Simulation summary

1. the reaction ScCp2Cl* → ScCpCl* + (Cp)* on Sc/Si-terminated ScSi(010) (axes c < a < b): RPBE//rev-vdW-DF2 (remark: DFT didn't follow the whole path) forward barrier E$_{a}$,fwd, referenced to the adsorbed reactant 0.25 eV, energy of the activated complex relative to the reactant in the gas phase -0.40 eV
2. the reaction CH3C(CH2)CH3* → CH3C(CH)CH3* + H* on Ni(111): RPBE//rev-vdW-DF2 (remark: not checked against measurements) reaction energy relative to isolated adsorbed species, without coadsorbate interactions 0.02 eV
3. h-BN (space group P6$_{3}$/mmc, hexagonal), silicon incorporated on the boron sublattice, net spin 0 μB at charge +1 and 1 μB at charge 0: r2SCAN meta-GGA (remark: from an extrapolated curve; such values missed their lab check) reorganisation energy λ for q = 0, starting at the q = +1 equilibrium geometry 2.21 eV
4. 4H-SiC (space group P63mc), Mn on Si's site, 4H polytype, quasi-cubic (k) Si site, charge -1, 4 unpaired electrons, no free-carrier scattering, 1e20 defects/cm³, averaged over directions: PBEsol (partly with r²SCAN force constants) + T-matrix and Boltzmann transport (remark: the same calculation in r2SCAN missed its lab check on dopants that give free carriers; the defect's scattering is probably a little low; leaves out scattering by the defect's spin or reorientation; rough, as its electronic state depends on the k-points; rough, as an atom is too loosely held to be harmonic; sensitive to a small gap between the defect's levels) lattice contribution to thermal conductivity at 300 K including boundary scattering with L$_{b}$ = 20 nm 21.6 W/m-K, lattice contribution to thermal conductivity at 300 K including boundary scattering with L$_{b}$ = 100 nm 40.2 W/m-K, lattice contribution to thermal conductivity at 300 K including boundary scattering with L$_{b}$ = 1000 nm 59.7 W/m-K
5. clean Ge(001)-2×1, reaction GeH3SiH3(g) → GeH2SiH3* + H* (dissociative adsorption) at neighbouring atoms of two dimers in one row (bare Ge and bare Ge), 2.56 nm² cell: r²SCAN+rVV10 length of the newly formed Ge-Ge bond in the product 2.43 angstrom, H-Ge bond length of the newly formed bond in the product 1.55 angstrom
6. ZnO, gallium-vacancy pair (Ga$_\text{Zn}$–v$_\text{Zn}$), net spin 2 μB at charge +1 and 1 μB at charge 0: r2SCAN meta-GGA (remark: less sure for a partly filled level; one charge would lose its carrier to a band; such energies were too low in their lab check) vertical transition energy for radiative electron capture, initial charge state +1 1.14 eV, E$_{opt}$ (vertical), hole photoionization to the valence band from charge +1 0.12 eV
7. Al(Me-amd) adsorbed on Cu(111), Me-amd: N,N'-dimethylacetamidinate: rev-vdW-DF2 d(Al_ads–Cu_surf), shortest 2.42 angstrom, Al–N bond distance in the adsorbate 1.93 angstrom, maximum C-N bond length within the adsorbate 1.45 angstrom, Al–C bond distance in the adsorbate 2.34 angstrom, C–C bond length in the adsorbate 1.49 angstrom
8. MoO(OH)I$_{2}$* → MoOI$_{2}$* + OH* on Mo(111): optB88-vdW//rev-vdW-DF2 (remark: the same calculation in rev-vdW-DF2 missed its lab check) forward barrier E$_{a}$,fwd, referenced to the adsorbed reactant 0.32 eV